{"formula": "rhombohedral Sr₃Bi₂O₈", "sg": "R-3m", "xc": "LDA", "calculated direct band gap [eV]": 1.143}